Simulation summary

Cu2MgSiSSe3 (Cm), on the lattice of Cu2MnSiSSe3 / HSE06 / calculated bandgap 2.29 eV
tungsten mononitride (I4_1md) / HISS+SOC / calculated bandgap 0.00 eV
Hg3ZnSTe3 (R3m) / r2SCANh / calculated bandgap 0.54 eV
Mo2O2ICl7 (P1) / HLE17 / calculated bandgap 0.57 eV